Q: What does OFR2 give for K2Ag2TiS4 (space group P2) (C222 order with 50% unlike pairs) (remark: doubtful: it includes the strain energy of another functional's geometry)?
A: The relative energy vs. the C222 ordering with 100% heteroatomic pairs is 34.78 meV per atom.